First-principles data

r²SCAN run on AgMg11Y (C2/m, no. 12) finished: mean Bader basin volume (Y) = 22.7 Å³, mean Bader basin volume (Mg) = 14.7 Å³, mean Bader basin volume (Ag) = 67.0 Å³
r²SCAN run on Ga2O3 (R3m, no. 160) finished: mean Bader basin volume (Ga) = 7.6 Å³, mean Bader basin volume (O) = 11.9 Å³
r²SCAN run on AgPt2Ba5 (I4/mcm, no. 140) finished: mean Bader basin volume (Ba) = 33.8 Å³, mean Bader basin volume (Pt) = 37.0 Å³, mean Bader basin volume (Ag) = 51.2 Å³
r²SCAN run on Pb3La5I (P6_3/mcm, no. 193) finished: mean Bader basin volume (La) = 27.0 Å³, mean Bader basin volume (Pb) = 44.8 Å³, mean Bader basin volume (I) = 34.2 Å³
r²SCAN+rVV10 run on InLaBaSe4 (P2_1/m, no. 11) finished: mean Bader basin volume (Ba) = 28.1 Å³, mean Bader basin volume (La) = 22.7 Å³, mean Bader basin volume (In) = 18.8 Å³, mean Bader basin volume (Se) = 35.9 Å³
r²SCAN+rVV10 run on PtPdTe3 (R-3m, no. 166) finished: mean Bader basin volume (Pd) = 17.8 Å³, mean Bader basin volume (Pt) = 21.0 Å³, mean Bader basin volume (Te) = 26.7 Å³
r²SCAN+rVV10 run on Ac2YCs3Se6 (C2/m, no. 12) finished: mean Bader basin volume (Cs) = 39.4 Å³, mean Bader basin volume (Y) = 15.9 Å³, mean Bader basin volume (Ac) = 26.2 Å³, mean Bader basin volume (Se) = 41.1 Å³
r²SCAN run on PdCo2Te4 (Fd-3m, no. 227) finished: mean Bader basin volume (Co) = 12.3 Å³, mean Bader basin volume (Pd) = 23.4 Å³, mean Bader basin volume (Te) = 27.1 Å³
r²SCAN run on Ca3Pd4Ga4 (I-43m) finished: mean Bader basin volume (Ca) = 15.3 Å³, mean Bader basin volume (Pd) = 24.1 Å³, mean Bader basin volume (Ga) = 21.4 Å³
r²SCAN run on In5Ir2La (Immm, no. 71) finished: mean Bader basin volume (La) = 24.3 Å³, mean Bader basin volume (Ir) = 25.7 Å³, mean Bader basin volume (In) = 21.0 Å³
r²SCAN+rVV10 run on LuRb6S4 (P6_3mc, no. 186) finished: mean Bader basin volume (Rb) = 32.7 Å³, mean Bader basin volume (Lu) = 16.0 Å³, mean Bader basin volume (S) = 42.3 Å³
r²SCAN+rVV10 run on InBiBa2S5 (Cmc2_1, no. 36) finished: mean Bader basin volume (Ba) = 26.1 Å³, mean Bader basin volume (Bi) = 22.2 Å³, mean Bader basin volume (In) = 18.3 Å³, mean Bader basin volume (S) = 30.4 Å³
r²SCAN run on InZnAg2Mg (P3m1, no. 156) finished: mean Bader basin volume (Mg) = 6.9 Å³, mean Bader basin volume (Ag) = 24.3 Å³, mean Bader basin volume (Zn) = 18.9 Å³, mean Bader basin volume (In) = 23.8 Å³
r²SCAN+rVV10 run on Hg2As3Cl (C2/c, no. 15) finished: mean Bader basin volume (Hg) = 25.0 Å³, mean Bader basin volume (As) = 23.1 Å³, mean Bader basin volume (Cl) = 28.9 Å³
r²SCAN+U+rVV10 run on MnMgBr4 (P2/m, no. 10) finished: mean Bader basin volume (Mg) = 5.9 Å³, mean Bader basin volume (Mn) = 12.1 Å³, mean Bader basin volume (Br) = 35.5 Å³
r²SCAN+rVV10 run on PbCdZnCl6 (P-31c) finished: mean Bader basin volume (Pb) = 24.3 Å³, mean Bader basin volume (Cd) = 15.7 Å³, mean Bader basin volume (Zn) = 10.3 Å³, mean Bader basin volume (Cl) = 29.6 Å³
r²SCAN+U run on MnPtTiO6 (P-31c) finished: mean Bader basin volume (Mn) = 6.9 Å³, mean Bader basin volume (Pt) = 12.1 Å³, mean Bader basin volume (Ti) = 6.6 Å³, mean Bader basin volume (O) = 10.6 Å³
r²SCAN run on HoCr6Ge6 (Amm2) finished: mean Bader basin volume (Ho) = 15.6 Å³, mean Bader basin volume (Cr) = 12.1 Å³, mean Bader basin volume (Ge) = 19.3 Å³
r²SCAN run on Zn6Mg2Sc (P6/mmm, no. 191) finished: mean Bader basin volume (Sc) = 11.7 Å³, mean Bader basin volume (Mg) = 6.4 Å³, mean Bader basin volume (Zn) = 21.0 Å³
r²SCAN run on NiGaS2 (P-4m2) finished: mean Bader basin volume (Ni) = 13.2 Å³, mean Bader basin volume (Ga) = 12.6 Å³, mean Bader basin volume (S) = 22.9 Å³
r²SCAN run on Ni2TaHf3 (Fmm2, no. 42) finished: mean Bader basin volume (Hf) = 16.1 Å³, mean Bader basin volume (Ta) = 21.2 Å³, mean Bader basin volume (Ni) = 16.3 Å³
r²SCAN run on GaIn2Au5 (P1, no. 1) finished: mean Bader basin volume (Au) = 21.5 Å³, mean Bader basin volume (In) = 17.5 Å³, mean Bader basin volume (Ga) = 14.2 Å³
r²SCAN run on SnY4GeC (Cmcm, no. 63) finished: mean Bader basin volume (Y) = 17.0 Å³, mean Bader basin volume (Sn) = 46.5 Å³, mean Bader basin volume (Ge) = 42.5 Å³, mean Bader basin volume (C) = 17.9 Å³
r²SCAN+rVV10 run on Bi2SbS4Br (C2/m, no. 12) finished: mean Bader basin volume (Bi) = 21.8 Å³, mean Bader basin volume (Sb) = 20.1 Å³, mean Bader basin volume (S) = 25.3 Å³, mean Bader basin volume (Br) = 31.4 Å³